Simulation summary

We ran GGA-PBE on a (10-10) film of Ti (about 10 Å thick, with Al for the outermost Ti) and found that its calculated band gap is 0.00 eV.
When the rock-salt HfN (110) surface [Fm-3m, #225] (12.7-Å-thick slab) is calculated with BLYP, the calculated band gap is 0.00 eV. In experiments on bulk HfN (Fm-3m), the band gap is 0 eV (a metal, no gap).
When a two-dimensional structure of Mo4TeSeS6 is calculated with RPBE (remark: doubtful: it includes the strain energy of another functional's geometry), the mixing enthalpy ΔH_mix with respect to Mo2SeS3 and Mo2TeS3 in the same 2D structure is 1.277 meV/atom.
When Nb substituting for W (Nb_W) (site 1 of 2) in TaW2MoS8 [Pmm2, #25] (with 25% niobium) is calculated with GFN1-xTB (tight binding), the electronic DOS in a window of about ±0.4 eV centered on the Fermi energy is 0.456 states/eV per atom.
When Ag substituting for Ni (Ag_Ni) (site 2 of 2) in IrPtNi2Si4 [Pm, #6] (substitution level 1/8) is calculated with GGA-PBEsol, the electronic DOS in a window of about ±0.4 eV centered on the Fermi energy is 0.277 states/eV per atom.
When Bi2MnAlO6 [R3, #146] is calculated with AM05, the net magnetization is 0.40 μB/atom.
When NaLiNb2O6 [R3, #146] is calculated with HSE06@PBE, the calculated band gap is 5.13 eV.
We ran GGA-PBEsol on a neutral Cu vacancy (V_Cu) in fluorite-type Al2Cu (24-atom host supercell, Al-rich regime) and found that its energy of formation is 1.05 eV.
We ran r²SCAN on Al3Zn [P63/mmc, #194] and found that its electronic DOS in a window of about ±0.4 eV centered on the Fermi energy is 0.372 states/eV per atom.
We ran GGA-PBE on a neutral H interstitial defect (H_i) in ZnCdAl4O8 [F-43m, #216] (supercell of 28 atoms) and found that its largest displacement of a host atom is 0.683 angstrom.
When In5As2Sb3 [Cm, #8] is calculated with r²SCAN, the calculated energy gap between occupied and unoccupied states is 0.000 eV.
We ran r²SCAN on the FeB-type YNi (010) surface (8.1-Å-thick slab) and found that its electronic DOS in a window of about ±0.2 eV centered on the Fermi energy is 0.693 states/eV per atom.